First-principles data

At the B3LYP-D4/C-PCM level, the first intermediate of Si-N bond cleavage by H3PO4 in the silicon nitride cluster model SiF3-N(SiH3)2 in water (no further explicit waters, etchant at 1 mol/L, associative path; at this point: adduct) shows a silicon–nitrogen separation along the bond to the leaving group of 1.720 angstrom, a Si–O distance to the incoming group of 1.879 angstrom and a new bond–leaving group bond angle of 90 deg.
According to B3LYP-D4/C-PCM, the fourth transition state in the aqueous cleavage of the Si-N bond of Si(OH)F2-NHSiH3 (a cluster model of silicon nitride) by HO2⁻ (keeping its O-O bond) (3 further explicit waters, etchant at 1 mol/L, associative path; at this point: Si-N breaks) has a silicon–nitrogen separation along the bond to the leaving group of 2.325 angstrom and a magnitude of the imaginary frequency ν‡ of 184 cm-1.
At the B3LYP-D4/C-PCM level, the third intermediate of the aqueous H3PO4 etch of Si₃N₄ in which water cleaves the Si-N bond of the cluster SiF3-NHSi(OH)3 (3 further explicit waters, etchant at 1 mol/L, associative path; at this point: adduct) shows a silicon–nitrogen separation along the bond to the leaving group of 1.939 angstrom.
According to B3LYP-D4/C-PCM, the third transition state in the aqueous cleavage of the Si-N bond of Si(NH2)F2-N(SiH3)2 (a cluster model of silicon nitride) by H3PO4 with H3O⁺ (3 further explicit waters, etchant at 1 mol/L, its parts already together, associative path; at this point: H transfer) has a silicon–nitrogen separation along the bond to the leaving group of 1.865 angstrom and a magnitude of the imaginary frequency ν‡ of 995 cm-1.